Compound	Space group	Case	Functional	Remark	Result
Mg5TiGa2	C222	-	MACE-MPA-0 (machine-learned potential)	-	lowest optical-branch frequency at the BZ center (negative for an imaginary mode) 55.14 cm⁻¹
B4AsSb3	I-42m	-	GGA-PBEsol	-	mass density 5.984 g/cc; mean nearest-neighbour distance 2.155 Å; unit-cell edge length a 5.122 Å; lattice parameter c 10.23 Å; ⟨d⟩ from the B site to its 4 NNs 2.219 Å
Cd2ZnTe3	Cmc21	-	r²SCAN+rVV10	doubtful: it includes the strain energy of another functional's geometry	E_form -0.5 eV/atom
TiNiSi4	R-3m	-	GGA-PBEsol	without LO-TO splitting	ω_max(Γ) 418 cm⁻¹
Sn2PdTeS4Se	P1	-	PBEsol+DMFT	-	calculated E_gap 0.7 eV
Sc6Bi4SeS	C2/m	-	r2SCAN meta-GGA	-	avg. distance from Se to its 6 NNs 2.847 Å; avg. distance from S to its 6 NNs 2.738 Å
PtZrF6	R-3	-	GGA-PBEsol	-	lowest optical-branch frequency at the BZ center (negative for an imaginary mode) -55.97 cm⁻¹
Ba3HfZrTiO9	P3m1	-	GGA-PBEsol	-	incompressibility 170 GPa
TiSi3C4	Amm2	uniaxial strain ∥ [010]: +2.25%	TASK	-	calculated E_gap 2.0 eV
W2Ni	Cmmm	-	MACE-MPA-0 (machine-learned potential)	-	isotropic shear modulus μ (Hill approximation) 69.10 GPa; polycrystalline Young's modulus (Hill) 191.6 GPa; Voigt-Reuss-Hill Poisson ratio ν_VRH 0.386; polycrystalline P-wave velocity 4.743 km/s; polycrystalline shear wave velocity 2.043 km/s; Debye temperature derived from elastic moduli 283.4 K
Na6AgAuO2	P-6m2	-	LAK	doubtful: it includes the strain energy of another functional's geometry	E_form -0.8 eV/atom
CaTi2Cu3	P4/mmm	on the lattice of CaTi2Ir3	HSE06 hybrid DFT	-	net spin moment 0.3 μB/atom